Calculated properties

crystal	space group	case	method	remark	result	lab value
CdZn4Te5	P3m1	(11-20) surface	r²SCAN+rVV10	-	surface formation energy 0.4 J/m2	-
Mn-Ru-Al compound Mn<sub>3</sub>RuAl<sub>4</sub>	No. 51	(010)-oriented surface	r²SCAN	-	surface formation energy 1.7 J/m2	-
Mn-Fe-Co compound Mn<sub>3</sub>Fe<sub>9</sub>Co	No. 1	(02-3)-oriented surface	r²SCAN	-	surface formation energy 2.5 J/m2	-
Ag2In2GeS6	Cc	-	r²SCAN	-	donor level depth E<sub>C</sub> − E<sub>D</sub> (hydrogenic model) 36.2 meV; donor Bohr radius 19.7 Å; static dielectric constant for point-charge screening 10.1	-
La<sub>3</sub>PI<sub>3</sub>	No. 214	-	r²SCAN	-	calculated density 5.56 g/cc; ΔE vs. competing phases -3 meV per atom; cohesive energy E<sub>c</sub> 4.42 eV atom⁻¹; density of states at the Fermi energy 0.61 per eV per atom	-
bismuth palladium telluride (BiPd<sub>2</sub>Te<sub>3</sub>)	No. 4	(10-2)-oriented surface	r²SCAN	-	WF 4.8 eV	-
cesium gold telluride (CsAuTe)	No. 51	-	r²SCAN+rVV10	-	calculated density 6.51 g/cc; ΔE vs. competing phases -57 meV per atom; cohesive energy E<sub>c</sub> 3.16 eV atom⁻¹	-
strontium indium oxide(100)	No. 62	-	r²SCAN	-	surface formation energy 1.3 J/m2	-
sodium copper hafnium selenide (NaCuHf<sub>2</sub>Se<sub>5</sub>)	No. 63	-	r²SCAN	-	E<sub>form</sub> -1.3 eV atom⁻¹	-
Ca<sub>3</sub>Fe<sub>2</sub>Si<sub>4</sub>O<sub>14</sub>	No. 15	-	r²SCAN+U	-	modulus of rigidity (G) 43 GPa; Young modulus 113 GPa	-
erbium magnesium sulfide (Er<sub>2</sub>MgS<sub>4</sub>)	No. 227	hydrogen interstitial defect	r²SCAN+rVV10, against HSE06's band edges	4f levels left out	donor ionisation energy (E<sub>C</sub> − E<sub>D</sub>) 0.84 eV; acceptor level above the VBM 1.96 eV; deepest defect level measured from the nearest band edge 0.84 eV	-
CuAlSeS	No. 9	-	derived from HSE06, and from the study of doping limits (r²SCAN, against HSE06's band edges)	-	energy difference between the n-type and p-type doping limits 1.57 eV	-
magnesium iridium beryllium boride (Mg<sub>2</sub>Ir<sub>5</sub>BeB<sub>2</sub>)	No. 127	-	r²SCAN	-	modulus of rigidity (G) 115 GPa; Young modulus 297 GPa	-
BaCo2(AsO4)2	R-3	-	r²SCAN+U	-	incompressibility 67 GPa	-
Y2AgS	R-3m	-	r²SCAN	-	incompressibility 75 GPa	-
sodium thallium sulfide (NaTlS<sub>3</sub>)	No. 8	-	r²SCAN+rVV10, without spin-orbit coupling, over all directions	-	m<sub>e</sub>* 0.41 m0	-
BaTeS<sub>3</sub>	No. 62	substitutional cobalt on the tellurium site	the study of a defect (r²SCAN+rVV10, against HSE06's band edges)	-	E<sub>form</sub> (mid-gap Fermi level, growth conditions favoring the defect) 1.76 eV; E<sub>form</sub> (lowest-energy defect site, midgap E<sub>F</sub>, growth conditions favouring the defect) 1.76 eV	-
Gd-Pd compound GdPd	No. 221	-	r²SCAN	-	modulus of rigidity (G) 29 GPa; Young modulus 79 GPa	-
neodymium gallium antimonide (NdGaSb<sub>2</sub>)	No. 122	-	HSE	-	E<sub>form</sub> -0.8 eV atom⁻¹	-
La3AuO	Pm-3m	-	r²SCAN+rVV10	-	incompressibility 80 GPa	-
Sc<sub>4</sub>GeS<sub>3</sub>	No. 12	-	r²SCAN+rVV10	-	calculated bandgap 0.0 eV	-
gold indium antimonide (AuIn<sub>31</sub>Sb<sub>32</sub>)	No. 215	-	r²SCAN+rVV10	-	E<sub>form</sub> -0.2 eV atom⁻¹	-
Cs<sub>2</sub>SnAs<sub>2</sub>Se<sub>9</sub>	No. 4	-	DD-r²SCANH with spin-orbit coupling	-	calculated bandgap 1.8 eV	Cs2SnAs2Se9 (monoclinic): band gap = 1.45 eV
titanium rhenium nitride (Ti<sub>15</sub>ReN<sub>8</sub>)	No. 44	-	r²SCAN	-	mean atomic volume 12 Å^3/atom	-